| crystal | symmetry | theory | remark | ΔH_mix relative to GaInAsSb (P3m1) and GaInPSb (P3m1) [meV/atom] |
|---|---|---|---|---|
| monoclinic In₂Ga₂AsPSb₂ | Pm | B3LYP | doubtful: it includes the strain energy of another functional's geometry | 2.457 |